DFT results

KOsCl6 (C2/c) by r2SCAN+rVV10 => magnetic moment 0.00 μB/atom